First-principles data

Crystal; Symmetry; Functional; E_form [eV atom⁻¹]
tetragonal ordered Hf0.5Zr0.5TaO4; #82; MACE-MPA-0 (machine-learned potential); -3.1